* Zn4SeS3 (P-43m), substitutional As on the S site, an ordered alloy: DD-RSH-CAM shortest As–Zn bond length, q = -1 2.36 Å, magnitude of the As displacement from its lattice site for defect charge -1 0.01 Å